DFT results

At the r2SCAN+rVV10 level, an Al atom (in C6H18AlN3; bonded to 3 N, and to Ge of the surface) of reacted Al(NMe2)3 (inserted into a surface Ge-Si bond) on Si0.5Ge0.5(100)-2×1 with 1 ML of H (one on every dimer atom) (adsorbed at a surface density of 0.82 × 10¹⁴ per cm²) (remark: one random arrangement of the alloy; other products may be lower) shows a smallest bonded Al–N distance of 1.81 Å, a max. Al-N bond distance of 2.05 Å, an adsorbate–surface Al–Ge bond length of 2.54 Å and a height above the topmost non-hydrogen atom of the adsorbate-free surface of 2.3 Å.